Calculated properties

* Fe4WTeO12 (space group Cmmm), on the lattice of Fe4TeSeO12: DFT-PBEsol mean nearest-neighbor separation 1.873 angstrom, W-site bond length averaged over the 6 nearest neighbours 1.920 angstrom
* AgInTe2 (space group P-4m2), +3.6% shear strain between [001] and [110]: DFT-PBE mean nearest-neighbor separation 2.805 angstrom, shortest In–neighbor distance in the first coordination shell 2.851 angstrom, maximum distance from In to its first-shell neighbors 2.868 angstrom
* In3Au3Hf2 (space group Amm2, orthorhombic): DFT-PBEsol mean nearest-neighbor separation 2.904 angstrom, unit-cell edge length a 4.826 angstrom, length of lattice vector b 6.225 angstrom, unit-cell edge length c 10.36 angstrom, In-site bond length averaged over the 12 nearest neighbours 3.030 angstrom
* Bi2ZnTe4, two-dimensional structure, +3.6% biaxial strain in its plane: DFT-PBE mean nearest-neighbor separation 3.043 angstrom, z_max − z_min of the atomic positions 10.41 angstrom, shortest Bi–neighbor distance in the first coordination shell 3.084 angstrom, maximum distance from Bi to its first-shell neighbors 3.325 angstrom
* SnHfSe4 (space group Imma, orthorhombic), on the lattice of HfSnS4: DFT-r2SCAN mean nearest-neighbor separation 2.642 angstrom, Se-site bond length averaged over the 3 nearest neighbours 2.659 angstrom
* PbGeCTe (space group R3m, rhombohedral), on the lattice of PbSiCTe: rVV10 mean nearest-neighbor separation 2.236 angstrom, average first-shell bond length around the Ge site 1.873 angstrom
* hexagonal WC (space group P-6m2, hexagonal), on the lattice of WN: DFT (LDA) mean nearest-neighbor separation 2.175 angstrom, C-site bond length averaged over the 6 nearest neighbours 2.175 angstrom
* ordered SnS0.5Se0.5 (space group R-3m, rhombohedral), on the lattice of Pb2SSe: DFT-PBE mean nearest-neighbor separation 3.032 angstrom, Sn-site bond length averaged over the 6 nearest neighbours 3.052 angstrom
* D03-ordered AlFe3, on the lattice of Fe3Ga: DFT-PBE mean nearest-neighbor separation 2.493 angstrom, Al-site bond length averaged over the 8 nearest neighbours 2.493 angstrom
* wurtzite BeSe, +3% biaxial strain in the (0001) plane, other dimensions held: DFT-PBEsol mean nearest-neighbor separation 2.250 angstrom, shortest Be–neighbor distance in the first coordination shell 2.250 angstrom, maximum distance from Be to its first-shell neighbors 2.274 angstrom
* Pb2SbVO6 (space group Amm2), +2.25% biaxial strain in the (100) plane, other dimensions held: DFT-PBE mean nearest-neighbor separation 1.937 angstrom, shortest V–neighbor distance in the first coordination shell 1.701 angstrom, maximum distance from V to its first-shell neighbors 1.770 angstrom
* InBiSe2Te, two-dimensional structure: DFT-PBE mean nearest-neighbor separation 2.873 angstrom, z_max − z_min of the atomic positions 7.015 angstrom, unit-cell edge length a 4.191 angstrom, In-site bond length averaged over the 6 nearest neighbours 2.941 angstrom